First-principles data

GGA-PBEsol predicts that Rh7Ir in Fm-3m, no. 225 has a density of states within about 0.4 eV of the Fermi level of 1.303 states/eV per atom.